{"compound": "LaMg2Ni", "space_group": "Cmcm", "system": "(010) surface, no spin", "method": "r2SCAN+rVV10", "surface energy [J/m²]": 1.1}
{"compound": "Sc₂SiSe (100) surface", "space_group": "#141", "method": "r2SCAN+rVV10", "surface energy [J/m²]": 0.9}
{"compound": "P4O3S6", "space_group": "P21/m", "system": "(101) surface", "method": "r2SCAN+D4", "surface energy [J/m²]": 0.1}
{"compound": "Pb3SiTe4", "space_group": "Pm-3m", "system": "(100) surface", "method": "r2SCAN+rVV10", "surface energy [J/m²]": 0.3}
{"compound": "CuPdS2", "space_group": "Pmna", "system": "(100) surface", "method": "r²SCAN", "surface energy [J/m²]": 0.7}
{"compound": "GeI₂Br₂ (111̄) surface", "space_group": "#15", "method": "r2SCAN+rVV10", "surface energy [J/m²]": 0.1}
{"compound": "Hf₃Te₄ (123̄0) surface", "space_group": "#176", "method": "r²SCAN", "remark": "perhaps lowered by a distortion", "surface energy [J/m²]": 0.7}
{"compound": "zinc-blende cadmium sulfide (110) surface", "space_group": "#216", "method": "r2SCAN+rVV10", "surface energy [J/m²]": 0.6}
{"compound": "RbGa₃ (101) surface", "space_group": "#119", "system": "alternative slab cut", "method": "r²SCAN", "remark": "may be polar", "surface energy [J/m²]": 0.5}
{"compound": "Y₄GeS₃ (011̄5) surface", "space_group": "#166", "method": "r²SCAN", "surface energy [J/m²]": 0.9}
{"compound": "Ba₃MgO₄ (122) surface", "space_group": "#38", "method": "r²SCAN", "remark": "perhaps lowered by a distortion", "surface energy [J/m²]": 0.4}
{"compound": "As₁₆S₁₇ (102) surface", "space_group": "#1", "method": "r2SCAN+rVV10", "surface energy [J/m²]": 0.2}
{"compound": "Zr₂NiAs (111) surface", "space_group": "#11", "system": "NSP calculation", "method": "r²SCAN", "surface energy [J/m²]": 1.6}
{"compound": "Ti₂NbAl₅ (112) surface", "space_group": "#139", "method": "r²SCAN", "surface energy [J/m²]": 1.8}
{"compound": "PbTi(BO₃)₂ (0001) surface", "space_group": "#148", "method": "r2SCAN+rVV10", "surface energy [J/m²]": 0.6}
{"compound": "YAu₃Ga₂ (001) surface", "space_group": "#12", "method": "r²SCAN", "surface energy [J/m²]": 1.0}
{"compound": "FeAu₃ (111) surface", "space_group": "#123", "method": "r²SCAN", "surface energy [J/m²]": 0.9}
{"compound": "CaPt3Al2", "space_group": "P6/mmm", "system": "(30-31) surface", "method": "r²SCAN", "surface energy [J/m²]": 1.6}
{"compound": "Li₂BeI₄ (112) surface", "space_group": "#82", "method": "r2SCAN+rVV10", "surface energy [J/m²]": 0.3}
{"compound": "MnPtSb", "space_group": "F-43m", "system": "(110) surface", "method": "r²SCAN", "surface energy [J/m²]": 1.1}
{"compound": "CaCuAs (112̄4) surface", "space_group": "#194", "method": "r2SCAN+rVV10", "surface energy [J/m²]": 1.1}
{"compound": "NaInSn₂ (102) surface", "space_group": "#19", "method": "r²SCAN", "surface energy [J/m²]": 0.5}
{"compound": "chalcopyrite-type BeSiP₂ (101) surface", "method": "r²SCAN", "surface energy [J/m²]": 1.3}
{"compound": "Li₂PbGeS₄ (101) surface", "space_group": "#121", "method": "r²SCAN", "remark": "may be polar", "surface energy [J/m²]": 0.8}